Calculations on a C atom (in C8H11O2Si; bonded to 2 C and Si) of the adsorbed product of the step O-H* + SiPh(OMe)3 → O-SiPh(OMe)2* + MeOH on hydroxylated α-Al₂O₃(0001) slab carrying 15.3 bridging OH groups per square nanometer of surface (coverage 0.73 per nm²) with r2SCAN ΔSCF on r2SCAN+rVV10 geometries (remark: not checked against measurements; the product may have lower forms) yield a core-level C 1s binding-energy shift (relative to C bonded to 2 C and Si in gaseous SiPh(OMe)3) of -0.81 eV, an initial-state part of the C 1s shift (relative to C bonded to 2 C and Si in gaseous SiPh(OMe)3) of -0.02 eV and a final-state (screening) part of the C 1s shift (relative to C bonded to 2 C and Si in gaseous SiPh(OMe)3) of -0.79 eV.
Calculations on a C atom (in C9H24HfN3; bonded to 2 H, N and C; one of 3 alike) of the adsorbed product of the step Ge-H* + Hf(NEtMe)4 → Ge-Hf(NEtMe)3* + HNEtMe on germanium (100) surface in the 2×1 reconstruction with one hydrogen atom bonded to each dimer atom (coverage 0.78 per nm²) with r2SCAN ΔSCF on r2SCAN+rVV10 geometries (remark: not checked against measurements; the product may have lower forms) yield a C 1s binding energy shift relative to C bonded to 2 H, N and C in gas-phase Hf(NEtMe)4 of -0.20 eV, an initial-state part of the C 1s shift (relative to C bonded to 2 H, N and C in gaseous Hf(NEtMe)4) of 0.90 eV and a final-state (screening) part of the C 1s shift (relative to C bonded to 2 H, N and C in gaseous Hf(NEtMe)4) of -1.10 eV.